Simulation summary

At the r2SCAN level, the random-alloy phase of MgxMn1−xCuSb (x = 0.75) [F-43m] shows a volume of 19.5 A^3/atom.
According to r2SCAN, Li2RuSnN [P4/mmm] has a volume of 13.2 A^3/atom.
At the r2SCAN level, the random-alloy phase of MgxZn1−xSiN2 (x = 0.875) [Pna21] shows a volume of 10.6 A^3/atom.
At the r²SCAN+U level, the random-alloy phase of (VxGa1−x)2O3 (x = 0.25) [R-3c] shows a volume of 9.8 A^3/atom.
According to r2SCAN, the random-alloy phase of Cu2HgSiSeS3 [Pmn21] has a volume of 20.0 A^3/atom.
At the r2SCAN level, the random-alloy phase of BaMoxW1−xO4 (x = 0.1) [I41/a] shows a volume of 16.8 A^3/atom.
At the r²SCAN+rVV10 level, ScPSe2S2 [P-1] shows a volume of 23.7 A^3/atom.
According to r²SCAN+rVV10, CuCa2Si [R3m] has a volume of 26.9 A^3/atom.